HSE06 on r²SCAN geometries gives an O atom (bonded to 3 In; to 3 In and 1 Zn without the defect; 3.31 Å from the defect) at an O vacancy holding one H (charge +1; as H on metal; the missing O was bonded to 2 Ga and 1 Zn; nearest metals Ga at 1.8 Å, Ga at 2.1 Å, Zn at 2.7 Å, In at 3.6 Å and In at 3.9 Å) in low-density amorphous InGaZnO₄ (5.24 g/cm³) (remark: such values missed their lab check; a learned potential made the glass) a ¹⁷O quadrupolar coupling constant C_Q of 5.19 MHz.